| compound | symmetry | system | method | result |
|---|---|---|---|---|
| IrLaSb | Pnma | (101) face | the study of adsorption in HSE06 (starting from r2SCAN's structures) | O adsorption energy (HSE06) -0.71 eV; C adsorption energy (HSE06) 3.40 eV; ΔΔE_ads(C − O) from HSE06 hybrid DFT 4.11 eV |
| Ga<sub>2</sub>Nb<sub>4</sub>C | Fd-3m | (111) face | the study of adsorption in HSE06 (starting from r2SCAN's structures) | O adsorption energy (HSE06) -2.729 eV |